Calculated properties

According to PBEsol on r2SCAN geometries, substitutional Mg on the Ti site in amorphous Ti42C17N41 (unweighted average over sites) (remark: not checked against measurements; a learned potential made the glass; only 2 sites gave a value; sites were chosen for an easy hop of the host's atom) has a solute–vacancy binding energy for an adjacent Ti vacancy (positive = attraction) of 0.29 eV and a vacancy-mechanism activation energy referenced to Ti self-diffusion, ΔEm − Eb with Eb positive for attraction of -1.44 eV.
According to PBEsol on r2SCAN geometries, substitutional Rh on the Ti site in amorphous Ti42C17N41 (unweighted average over sites) (remark: not checked against measurements; a learned potential made the glass; only 1 site gave a value; sites were chosen for an easy hop of the host's atom) has a solute–vacancy binding energy for an adjacent Ti vacancy (positive = attraction) of 0.47 eV and a vacancy-mechanism activation energy referenced to Ti self-diffusion, ΔEm − Eb with Eb positive for attraction of -0.47 eV.